First-principles data

- a-SiO2 with an OH site density of 4.1 sites/nm², reaction C4H10O3P* + H2O → BuPO3H2 + OH* at a full inhibitor layer of butylphosphonic acid (bound by BuPO3H2 + OH* → PC4H10O3* + H2O; 3.4 per nm²), in-plane cell area 1.45 nm²: r²SCAN+rVV10 (remark: this method missed its lab check on layers' densities and losses; one patch of a glass that a learned potential made; the saddle covers only part of the step; the slab has a lower form; the top comes before the co-reactant splits) activation barrier (from the adsorbed state) 1.29 eV, transition-state energy (relative to the separated reactants) 0.43 eV
- clean Si(001) 2×1, reaction PH3(g) → PH2* + H* (dissociative adsorption) at the two atoms of one dimer (bare Si and bare Si), in-plane supercell area 2.36 nm²: r²SCAN+rVV10 (remark: this method missed its lab check on barriers) activation barrier (from the adsorbed state) 0.71 eV, transition-state energy (relative to the separated reactants) -0.59 eV, reverse barrier 1.80 eV